DFT results

At the DFT (r2SCAN) level, ScRhSi2 (space group Pnma) shows a Drude plasma frequency of 2.47 eV, a root mean square (RMS) electron velocity on the Fermi surface of 4.62 ×10⁵ m/s, a ρλ of 39.8 ×10⁻¹⁶ Ω m², a smallest principal plasma frequency of 1.27 eV, a largest principal plasma frequency of 3.40 eV and a resistivity–mean free path product along the best axis of 23.9 ×10⁻¹⁶ Ω m².
At the DFT (r2SCAN) level, La$_{2}$Pd$_{4}$AgSb$_{3}$ (lanthanum palladium silver antimonide) (space group P-4m2, tetragonal) shows a Drude plasma frequency of 3.50 eV, a root mean square (RMS) electron velocity on the Fermi surface of 5.62 ×10⁵ m/s, a ρλ of 23.5 ×10⁻¹⁶ Ω m², a smallest principal plasma frequency of 2.08 eV, a largest principal plasma frequency of 4.03 eV and a resistivity–mean free path product along the best axis of 17.9 ×10⁻¹⁶ Ω m².
At the DFT (r2SCAN) level, NbFeB (niobium iron boride) (space group Pnma, orthorhombic) shows a Drude plasma frequency of 2.18 eV, a root mean square (RMS) electron velocity on the Fermi surface of 2.75 ×10⁵ m/s, a ρλ of 31.4 ×10⁻¹⁶ Ω m², a smallest principal plasma frequency of 2.00 eV, a largest principal plasma frequency of 2.39 eV and a resistivity–mean free path product along the best axis of 27.5 ×10⁻¹⁶ Ω m².
According to DFT (r2SCAN), the Ta-V-Mn compound TaV$_{4}$Mn$_{5}$ (space group P4/mmm, tetragonal) has a Drude plasma frequency of 2.44 eV, a root mean square (RMS) electron velocity on the Fermi surface of 2.39 ×10⁵ m/s, a ρλ of 23.7 ×10⁻¹⁶ Ω m², a smallest principal plasma frequency of 1.12 eV, a largest principal plasma frequency of 2.89 eV and a resistivity–mean free path product along the best axis of 17.5 ×10⁻¹⁶ Ω m².